Simulation summary

With GFN1-xTB (tight binding), we obtain for Ga3AlP3As (Pmm2) an elastic Debye temperature θ_D of 363.6 K.
With HSE06, we obtain for ilmenite-type ZnGeO₃ (under +1.5% shear between [1-100] and [0001]) (remark: doubtful) a harmonic average of the effective mass of holes over crystal directions of 2.180 m0.
With OFR2, we obtain for B19 WIr a N(E) within ~0.2 eV of E_F of 0.625 states/eV per atom and an average Fermi velocity of 5.458 10⁵ m/s.
Calculations on C₈H₁₈N₂O₄ (C2/m, #12) (at p = 1 GPa) with GLLB-SC (remark: doubtful) yield an electron effective mass of 2.52 m0.
With r2SCAN, we obtain for CuNi₂VS₄ (P-42m, #111) a calculated density of 4.050 g/cm3, an average distance from each atom to its closest neighbor of 2.222 Å, a unit-cell edge length a of 5.260 Å, a lattice parameter c of 5.336 Å and a mean distance d_avg of the 4 nearest atoms from the Cu site of 2.307 Å.
Calculations on ZrRuCoAl (F-43m) with PBEsol yield a mean atomic volume of 14 Å^3/atom.
Calculations on Ba₃RhC₃N₃ (P6₃/m, #176) (uniaxial strain ε = +1.6% along [11-20]) with r2SCAN yield an electron effective mass of 0.73 m0.
Calculations on Cu₂InAlO₄ (P2/m, #10) (ε_biax = +0.5% in the (100) plane) with r2SCAN yield an energy relative to the unstrained structure of 0.345 meV/atom and a direction-averaged in-plane stress σ_ip (positive for tension) of 1.148 GPa.
With PET-OMat-S (machine-learned potential), we obtain for PbCdTeSe (P4/mmm, #123) a C44 of 14.99 GPa, a Poisson's ratio (Voigt–Reuss–Hill average) of 0.281, a longitudinal sound velocity v_l (polycrystalline) of 3.100 km/s, a shear sound speed (polycrystalline) of 1.712 km/s and an elastic Debye temperature θ_D of 182.8 K.
With SevenNet-0 (machine-learned potential), we obtain for Ca₂IrAlO₆ (C2/m, #12) a mean atomic volume of 11 Å^3/atom.
With MACE-MPA-0 (machine-learned potential), we obtain for ScTe (P63/mmc) (+1.5% biaxial strain in the (10-10) plane, other dimensions held) an energy relative to the unstrained structure of 5.100 meV/atom and a direction-averaged in-plane stress σ_ip (positive for tension) of 2.043 GPa.
Calculations on LaSI (R-3m, #166) with rev-vdW-DF2 yield a calculated density of 4.731 g/cm3, an average distance from each atom to its closest neighbor of 3.008 Å, a unit-cell edge length a of 4.709 Å, a lattice parameter c of 32.67 Å and a mean distance d_avg of the 4 nearest atoms from the La site of 2.839 Å. Experimentally, LaSI (orthorhombic, Pbca) has a density of 5.18 g/cm³ (X-ray density).
With PET-OMat-S (machine-learned potential), we obtain for La₄GaSnGe₄ (P4/m, #83) a compression modulus of 57 GPa.
With HSE06, we obtain for HfPo (P6₃/mmc, #194) a N(E) within ~0.2 eV of E_F of 0.242 states/eV per atom.
With LDA, we obtain for wurtzite MgTe (remark: without LO-TO splitting) a highest Γ-point phonon frequency of 272 cm^-1.
With PBEsol, we obtain for IrNiCu₃Al₅ (Cm, #8) (under +4.5% shear between [100] and [010]) a N(E) within ~0.2 eV of E_F of 0.315 states/eV per atom, an energy relative to the unstrained structure of 6.832 meV/atom and a shearing stress (τ) of 3.522 GPa.